Calculated properties

- BaTe2 [C2/c]: DFT-HSE06 calculated direct band gap 1.06 eV, calculated band gap including spin-orbit coupling 0.84 eV, calculated SOC-corrected minimum direct gap 0.92 eV
- Ca$_3$Cu$_7$Ag$_2$ [R-3m]: DFT-r2SCAN small-sphere absorption in water over the 400–700 nm range 32 μm²/μm³, small-sphere absorption in water over the 700–1350 nm range 2.5 μm²/μm³
- Ac$_2$ScCrO$_6$ [P2$_1$/c]: r2SCAN+U net magnetic moment μ 0.0 μB/atom
- Sc$_2$Au$_{17}$ [R-3m]: DFT-r2SCAN avg. Bader charge (Sc) 1.63 e, avg. Bader charge (Au) -0.19 e
- Pd$_4$SnB [Cmc2$_1$]: DFT-r2SCAN interband ε$_2$ at 0.5 eV 82, interband ε$_2$ at 0.75 eV 48, interband ε$_2$ at 1 eV 31, interband ε$_2$ at 1.25 eV 22, interband ε$_2$ at 1.5 eV 22, interband ε$_2$ at 2 eV 14
- Ba(OH)$_2$·H$_2$O [Pmc2$_1$]: r2SCAN+rVV10 C$_{11}$ 111 GPa, C$_{12}$ 36.3 GPa, C$_{13}$ 40.1 GPa, C$_{22}$ 57.2 GPa, C$_{23}$ 29.8 GPa, C$_{33}$ 44.8 GPa
- ScRh$_2$Pt [P4/mmm]: DFT-r2SCAN C$_{11}$ 314 GPa, C$_{12}$ 156 GPa, C$_{13}$ 164 GPa, C$_{33}$ 304 GPa, C$_{44}$ 138 GPa, C$_{66}$ 134 GPa
- AlPSe$_2$S$_2$ [P222]: r2SCAN+rVV10 shifted to the HSE06 gap refractive index in the long-wavelength limit 2.17, electronic dielectric constant 4.73, n at 589 nm 2.27, Δn (long-wavelength limit) 0.113, Δn(589 nm) 0.121, E$_{onset}$ (direct absorption, α = 1/μm) 2.97 eV
- Ba$_2$PtIrN$_2$ [Pmmm]: DFT-r2SCAN calculated band gap including spin-orbit coupling 0.00 eV
- MnNb(PO$_4$)$_2$ [P2$_1$/m]: r2SCAN+U net magnetic moment μ 0.3 μB/atom
- KCoRhSe$_3$ [P2$_1$/m]: DFT-r2SCAN hole effective mass at 3° from [101] 1.8 m0, b-axis hole mass m$_h$,b 5.2 m0, hole effective mass at 11° from [10−1] 18 m0
- TiNiZn$_2$ [I4/mmm]: DFT-r2SCAN ρλ along the worst axis 20.2 ×10⁻¹⁶ Ω m²